formula; symmetry; system; functional; remark; result; lab value
TiMoCN; Pmm2; -; MACE-MPA-0 (machine-learned potential); -; "shear modulus (Hill average) 119.0 GPa; Young's modulus (Hill average) 318.5 GPa; Poisson's ratio (Hill average) 0.338; longitudinal speed of sound in a polycrystal 8.346 km/s; transverse speed of sound in a polycrystal 4.130 km/s; elastic Debye temperature 638.5 K"; -
lutetium scandium aluminum oxide (LuScAl2O6); No. 146; -; MACE-MPA-0 (machine-learned potential); -; bulk modulus 160 GPa; -
Na2SnGeCl6; No. 146; -; HSE06; -; calculated band gap 4.6 eV; -
C; Fd-3m; +2.4% uniaxial strain along [111], other dimensions held; PET-OMat-S (machine-learned potential); -; "energy relative to the unstrained cell 11.10 meV/atom; uniaxial stress, positive in tension 25.44 GPa"; -
chalcopyrite MgSiP2; -; -; r2SCAN+D4; -; calculated band gap 1.6 eV; band gap = 2.03 eV (chalcopyrite, 298 K, pseudodirect, E perpendicular to c, photoconductivity)
tungsten molybdenum silicide (WMoSi2); No. 99; -; AM05; -; "density of states within about 0.2 eV of the Fermi level 0.299 states/eV per atom; mean Fermi velocity 4.291 10⁵ m/s"; -
GaBNP; No. 26; -; r2SCAN; -; volume 12 Å³ per atom; -
K4Sr4AsPBi2; No. 107; -; HSEsol; doubtful; hole mass (harmonic mean over directions) 2.308 m_e; -
cobalt arsenide (CoAs2); No. 14; +1% uniaxial strain along [010]; LDA; -; calculated smallest direct gap 0.219 eV; unstrained CoAs2 (P21/c): band gap = 0.35 eV (thermal gap, approximate)
TaSiC2; No. 31; -; PBEsol; -; "lowest optical phonon at the zone centre (negative if imaginary) 108.5 cm⁻¹; electron-phonon coupling constant λ 0.548; electrons' mean free path at 300 K 3.124 nm"; -
hafnium zinc nitride (Hf2ZnN); No. 194; -; HSE12s; -; calculated band gap 0.0 eV; -
Ti3Ru2PtFe3Al3; No. 44; -; PBEsol; -; bulk modulus 215 GPa; -